First-principles data

derived from r2SCAN and from Eliashberg theory (on PBEsol's linear response) predicts that HfPtZn [Cmcm, No. 63] has a B$_{c}$(0 K) of 15 mT.
derived from r2SCAN and from Eliashberg theory (on PBEsol's linear response) predicts that Zr$_{3}$Al [Pm$\bar{3}$m, No. 221] has a B$_{c}$(0 K) of 4 mT.
derived from r2SCAN and from Eliashberg theory (on PBEsol's linear response) predicts that rock-salt ZrN [Fm-3m] has a B$_{c}$(0 K) of 87 mT.
derived from r2SCAN and from Eliashberg theory (on PBEsol's linear response) predicts that HfZnAl [Imma, No. 74] has a B$_{c}$(0 K) of 0 mT.
derived from r2SCAN and from Eliashberg theory (on PBEsol's linear response) gives rocksalt hafnium nitride [Fm$\bar{3}$m, No. 225] a B$_{c}$(0 K) of 74 mT.
derived from r2SCAN and from Eliashberg theory (on PBEsol's linear response) predicts that ordered Hf$_{0.5}$Ti$_{0.5}$N [R$\bar{3}$m, No. 166] has a B$_{c}$(0 K) of 93 mT.
derived from r2SCAN and from Eliashberg theory (on PBEsol's linear response) predicts that Li2IrSn [F-43m] has a B$_{c}$(0 K) of 0 mT.
derived from r2SCAN and from Eliashberg theory (on PBEsol's linear response) predicts that Mo3Re [Pm-3n] has a B$_{c}$(0 K) of 109 mT.
derived from r2SCAN and from Eliashberg theory (on PBEsol's linear response) gives Ca2TaWN4 [P-6m2] a B$_{c}$(0 K) of 75 mT.